DFT results

Crystal  Symmetry  System  Theory  Remark  Highest phonon wavenumber at q = 0 (without LO–TO splitting) [cm⁻¹]
orthorhombic AgCuO  Cmme, orthorhombic  at a pressure of 10 GPa  PBE+D3(BJ)  doubtful: it relaxed to a cell whose proportions differ from the given one's by over 8%; without LO-TO splitting  462
tetragonal B2HfZr  P4/mmm, tetragonal  -  DFT-PBE  without LO-TO splitting  538
tetragonal CSi9  I-4m2, tetragonal  -  SevenNet-l3i5 (machine-learned potential)  without LO-TO splitting  625
InBTeF4  F-43m  -  SevenNet-l3i5 (machine-learned potential)  without LO-TO splitting  989